Formula; Space group; System; Method; Remark; Result
InZrSb2; #38; Zr_Sb⁰ (5-fold site), 24 atoms/cell; r²SCAN+D3(BJ)-ATM+SOC; -; density of states within about 0.4 eV of the Fermi energy 0.436 states/eV per atom
Mo2HfN3; #182; -; GGA-PBEsol; -; density of states within about 0.4 eV of the Fermi energy 0.399 states/eV per atom
NiAg7; Fm-3m; Cu substituting for Ag (next to 12 Ag), 1 in 28; vdW-DF-cx; doubtful; density of states within about 0.4 eV of the Fermi energy 0.390 states/eV per atom
Hf3Ru4Al; R-3m; W substituting for Hf (14-fold site), 1 in 12; r²SCAN; -; density of states within about 0.4 eV of the Fermi energy 0.281 states/eV per atom
W2Nb2S3Se5; #6; v_W⁰ (next to 2 S and 4 Se), 24 atoms/cell; r²SCAN+D3(BJ); -; density of states within about 0.4 eV of the Fermi energy 0.286 states/eV per atom
PdVTi2; #40; -; r²SCAN; -; density of states within about 0.4 eV of the Fermi energy 1.001 states/eV per atom
Cu4PtTi; #216; Hf_Ti, 1-in-4 replacement; r²SCAN-L; -; density of states within about 0.4 eV of the Fermi energy 0.485 states/eV per atom
Cu2Ni5Co3; #156; -; GGA-PBEsol; -; "density of states within about 0.4 eV of the Fermi energy 1.080 states/eV per atom; electron spin polarization in an energy window around EF -65.94 %; highest spin magnetic moment among all atomic sites 1.740 μ_B"
Al4Mo; #8; Ga_Al (site 6 of 7), 1-in-24 replacement; r²SCAN; -; density of states within about 0.4 eV of the Fermi energy 0.337 states/eV per atom
Ti5Si4; P41212; As substituting for Si (site 2 of 2), 1 in 16; r²SCAN; -; density of states within about 0.4 eV of the Fermi energy 0.571 states/eV per atom
AlPd12Mg3; #123; Mg_Pd⁰ (site 5 of 5), 32 atoms/cell; GGA-PBEsol; -; density of states within about 0.4 eV of the Fermi energy 0.719 states/eV per atom
PdPt6V; #123; -; HSE; -; density of states within about 0.4 eV of the Fermi energy 0.722 states/eV per atom